DFT results

a-HfO2/a-InGaZnO4 interface with a nearby oxygen vacancy, 6.3 Å from interface 1 on the amorphous InGaZnO4 side by TASK (remark: one site in one model; shallow levels aren't counted; a nearby site is lower; a lower state of another sort isn't counted; includes a wider rearrangement of the stack; a lower structure may be missing) -> stable charge with the Fermi level at the VBM of amorphous InGaZnO4 2 e, stable charge with the Fermi level at the CBM of amorphous InGaZnO4 0.00 e
H-decorated O vacancy near the interface of amorphous SiO2 on amorphous InGaZnO4 (interface model 2), 3.2 Å from interface 1 on the amorphous InGaZnO4 side by TASK (remark: one site in one model; shallow levels aren't counted; the passivant doesn't stay bonded at the defect; includes a wider rearrangement of the stack) -> stable charge with the Fermi level at the VBM of amorphous InGaZnO4 3 e, stable charge with the Fermi level at the CBM of amorphous InGaZnO4 1 e
vacant O site with NH introduced, near the interface of amorphous Al2O3 on amorphous InGaZnO4, 0.4 Å from interface 2 on the amorphous Al2O3 side by HSE06 (remark: one site in one model; shallow levels aren't counted; the passivant doesn't stay bonded at the defect; includes a wider rearrangement of the stack; a charge that is stable in HSE06 wasn't tried in r2SCAN) -> stable charge with the Fermi level at the VBM of amorphous InGaZnO4 4 e, stable charge with the Fermi level at the CBM of amorphous InGaZnO4 0.00 e